At the r2SCAN+rVV10 level, BiNiLa₂ (Pnma) shows a shear modulus of 29 GPa and a modulus of elasticity in tension of 74 GPa. At the r2SCAN level, SrLaAlGeO6 (F-43m) shows a shear modulus of 135 GPa and a modulus of elasticity in tension of 331 GPa. At the r2SCAN level, Pd₂TiMg (Fm-3m) shows a shear modulus of 43 GPa and a modulus of elasticity in tension of 116 GPa. At the r2SCAN level, Ti₂GeO₆ (P321) shows a shear modulus of 108 GPa and a modulus of elasticity in tension of 279 GPa. At the r2SCAN+rVV10 level, NdNaS₂ (R-3m) shows a shear modulus of 31 GPa and a modulus of elasticity in tension of 76 GPa. At the PBEsol level, Zr₃O₃N₂ (P-1) shows a shear modulus of 66 GPa and a modulus of elasticity in tension of 176 GPa. At the r2SCAN level, MnB₃ (C2/m) shows a shear modulus of 151 GPa and a modulus of elasticity in tension of 360 GPa. At the r2SCAN level, Sc₄CO₃ (I4/mmm) shows a shear modulus of 137 GPa and a modulus of elasticity in tension of 331 GPa. According to r2SCAN+U, VRbF₄ (P-62m) has a shear modulus of 18 GPa and a modulus of elasticity in tension of 46 GPa. At the r2SCAN+rVV10 level, In₈BeZn₄CdPbSe₂₀ (P1) shows a shear modulus of 20 GPa and a modulus of elasticity in tension of 51 GPa. At the r2SCAN level, HfCo5 (F-43m) shows a shear modulus of 69 GPa and a modulus of elasticity in tension of 184 GPa. According to r2SCAN, GdPaO4 (Pmmn) has a shear modulus of 87 GPa and a modulus of elasticity in tension of 228 GPa. At the r2SCAN level, Ni₂MgNd₂ (P4/mbm) shows a shear modulus of 25 GPa and a modulus of elasticity in tension of 67 GPa. At the r2SCAN level, Li5Ni3N3 (P-62m) shows a shear modulus of 51 GPa and a modulus of elasticity in tension of 127 GPa. According to PBEsol, Al₄CoSr (Pmma) has a shear modulus of 49 GPa and a modulus of elasticity in tension of 118 GPa. According to r2SCAN, TiCu₂F₆ (P4₂/mnm) has a shear modulus of 11 GPa and a modulus of elasticity in tension of 33 GPa. At the r2SCAN level, Ge₂SiO₆ (P4₂/mnm) shows a shear modulus of 171 GPa and a modulus of elasticity in tension of 423 GPa. At the r2SCAN+U level, Fe2RhBO6 (P212121) shows a shear modulus of 93 GPa and a modulus of elasticity in tension of 243 GPa. Measurements on TiO2 (rutile, P42/mnm) find a shear modulus of 113.1 GPa. Measurements on TiO2 (tetragonal) find a Young's modulus of 283 GPa. According to r2SCAN+U, TiO2 (C2/m) has a shear modulus of 63 GPa and a modulus of elasticity in tension of 171 GPa. According to r2SCAN+rVV10, AlIn₃Tl₄S₈ (P4/nbm) has a shear modulus of 16 GPa and a modulus of elasticity in tension of 42 GPa. According to r2SCAN, Sm2Te3O12 (P-3m1) has a shear modulus of 57 GPa and a modulus of elasticity in tension of 146 GPa. At the r2SCAN+U level, Fe₈Sb₂O₁₅ (R32) shows a shear modulus of 31 GPa and a modulus of elasticity in tension of 76 GPa. At the r2SCAN level, Mo₁₂Lu₇GdO₄₈ (P1) shows a shear modulus of 37 GPa and a modulus of elasticity in tension of 98 GPa. According to r2SCAN, Ga₂RuMn (I4/mmm) has a shear modulus of 74.7 GPa and a modulus of elasticity in tension of 193 GPa.